Simulation summary

near-interface V_O, SiO2 on Si-strained Si0.5Ge0.5(001), layer: amorphous SiO2, distance from interface 2: 4.5 Å, bonded atoms: 2 Si | TASK (remark: one site in one model; shallow levels aren't counted) | stable charge state across the Si0.5Ge0.5 band gap 0.00 e